Simulation summary

formula & symmetry & functional & interband ε2 (3 eV) & interband ε2 (5 eV) \\
\hline
Ga$_2$Pd$_6$Sc & C2/m, no. 12 & r2SCAN & 14 & 6.8 \\